1. Bi3InAg4Sb4 (Pm, no. 6), lattice parameters set to Ag4InSn3Sb4 values: DFT (PBEsol) ⟨d_NN⟩ 2.928 angstrom, mean Bi-site bond distance (CN = 15) 3.420 angstrom